DFT results

## In2CTe [R3m]
MACE-MPA-0 (machine-learned potential) results
remark: without LO-TO splitting
ω_max(Γ): 454 1/cm